Computed values

compound	case	method	mean net atomic charge (Bader) of added H with 1 N neighbors [e]	average H-N distance for added H with 1 bonded N neighbors [Å]
GaN(10-10), with one NH2 on each top Ga and one H on each top N, after adsorbing 1.0 HCl per nm²	0.99 nm² cell	r²SCAN+rVV10	0.48	1.047